DFT results

At the DFT (r2SCAN) level, MgAu2Zn (space group P4/mmm) shows a shear elastic modulus of 27.5 GPa, a Young modulus of 76.3 GPa, a Poisson's ratio ν of 0.38, a density of 12.2 g/cm3, a hydrostatic bulk modulus of 110 GPa and an A^U of 5.8.